[PBEsol] Ba2Pd2Se3S (Pm): volume per atom = 26.8 Å³/atom
[r2SCAN+D3(BJ)] Fr2Se3 (Cmc21, no. 36): volume per atom = 39.5 Å³/atom